Computed values

compound; space group; case; experiment; method; remark; result
(1 1 0) tetragonal TaNbMo2 surface; P4/mmm, tetragonal; 4.5 Å thick film; -; PET-MAD-S 1.6 (machine-learned potential); -; surface energy 2.74 J/m²
orthorhombic Cr3CN; Cmcm, orthorhombic; -; -; r²SCAN; -; "reflectance at 589 nm 63.47 %; refractive index at 589 nm 2.772; extinction coefficient at 589 nm 4.015; refractive index at 193 nm 1.968; extinction coefficient at 193 nm 2.496"
rhombohedral MnNi3; R-3m, rhombohedral; -; MnNi3 (ordered fcc, Pm-3m): band gap 0 eV (metallic, no gap); HSE06; -; calculated band gap 0.00 eV
(1 0 0) orthorhombic BaSrCdAs2 surface; Cmc21, orthorhombic; 9.0 Å thick film; -; PBEsol+D3(BJ); doubtful: it includes the strain energy of another functional's geometry; surface energy 1.18 J/m²
Mg5TiIr6; -; (001) film, about 13 Å thick ({110} on the underlying cubic axes); -; HSE12s; -; calculated band gap 0.00 eV
HfZrPtSe6; P3m1; P substituting for Se (site 6 of 6), 1 in 24; -; r2SCAN+rVV10; -; "lattice constant a 3.747 Å; lattice constant c 17.66 Å; mean distance from the doped site to its 3 nearest neighbours 2.366 Å; change in volume per atom -1.061 %"
tetragonal Fe4Pd4Ni; I4/mmm, tetragonal; -; -; PET-OMat-S (machine-learned potential); -; formation energy -0.03 eV per atom
MgTaZnSn; P-1; -; -; HSE06; -; volume 18.1 Å³ per atom